Calculated properties

[r²SCAN] aluminium nitride (AlN), Al vacancy (V(Al)), most favourable atomic arrangement for each defect charge (remark: not checked against measurements): relaxation volume (charge state -1, electron reservoir at the VBM) = 3.6 Å3, charge-state -1 relaxation volume, Fermi level pinned to the conduction band edge = -3.1 Å3, sensitivity of the defect formation energy to biaxial tensile strain in the (001) plane, charge state -1, electron chemical potential at the VBM = -210 meV/%, strain derivative of the defect formation energy for uniaxial stress along [100] (tensile strain positive), charge state -1, EF at the VBM, minimum over defect orientations = -99 meV/%, max. dE_f/dε over orientations (uniaxial stress ∥ [100], tensile ε > 0, q = -1, EF = E_VBM) = -63 meV/%